Simulation summary

Crystal  Theory  Remark  Result
amorphous B64Si19Al17 oxynitride with 50% N  r2SCAN with HSE06's shift  a learned potential made the glass  theoretical optical gap E_opt from Tauc extrapolation 4.76 eV; index of refraction at 633 nm 1.738
a-Zn23.1Ga8.8W8O60.2  r²SCAN  a learned potential made the glass  static k value 13.0
a-Si36O48N16  r²SCAN  a learned potential made the glass  static k value 4.73
a-Hf16.4Nb14.5O69.1  r2SCAN with HSE06's shift  a learned potential made the glass  theoretical optical gap E_opt from Tauc extrapolation 4.27 eV; index of refraction at 633 nm 2.138